{"compound": "CaFCl", "space_group": "P6_3/mmc", "system": "ε = +1.5% along [1-100], all other strain components zero", "method": "HSE06@PBE", "theoretical band gap [eV]": 7.12}
{"compound": "Ba5Cl2Br8", "space_group": "P4/n", "method": "HSE06@PBE", "theoretical band gap [eV]": 5.54}
{"compound": "Pb3ZrTi2O9 (lead zirconium titanium oxide)", "space_group": "P4mm", "system": "+1.5% (001) biaxial strain", "method": "PBEsol", "theoretical band gap [eV]": 1.62}
{"compound": "GaB5N5P", "space_group": "Amm2", "method": "HSE06@PBE", "theoretical band gap [eV]": 1.50}
{"compound": "SO6I2", "space_group": "C2/c", "system": "+1.5% shear, axes [010] and [100]", "method": "LDA", "theoretical band gap [eV]": 1.67}
{"compound": "YLuO3 (yttrium lutetium oxide)", "space_group": "R3c", "system": "uniaxial strain ε = +0.75% along [11-20]", "method": "PBEsol", "theoretical band gap [eV]": 4.18}
{"compound": "Cs4HfZrI12 (cesium hafnium zirconium iodide)", "space_group": "R-3m", "method": "WC", "theoretical band gap [eV]": 1.69}
{"compound": "Pb2InVO6", "space_group": "P4/mmm", "method": "LDA", "theoretical band gap [eV]": 0.00}
{"compound": "ordered Cd0.75Hg0.25Se", "space_group": "R-3m", "method": "PBEsol", "theoretical band gap [eV]": 0.00}
{"compound": "PbZn4Se5 (lead zinc selenide)", "space_group": "I4/mmm", "system": "at a pressure of 4.5 GPa", "method": "vdW-DF2", "theoretical band gap [eV]": 0.00}
{"compound": "WSeTe", "space_group": "P3m1", "system": "biaxially strained by -3.6% in the (0001) plane, cell otherwise fixed", "method": "HSE06@PBE", "theoretical band gap [eV]": 0.73}
{"compound": "ZrSi2C2Sn", "space_group": "P3m1", "system": "fixed GeSi2C2Sn cell", "method": "PBEsol", "theoretical band gap [eV]": 0.00}